## an adlayer of atomic F on Co/Si-terminated CoSi(100), 1.17 nm² cell
r²SCAN+rVV10//rev-vdW-DF2 results
remark: not checked against measurements; the slab's lower magnetic state isn't used
mean formation energy per adsorbate (0.9 per nm², against F2(g)): -4.08 eV
mean formation energy per adsorbate (2.6 per nm², against F2(g)): -4.07 eV
mean formation energy per adsorbate (5.1 per nm², against F2(g)): -4.00 eV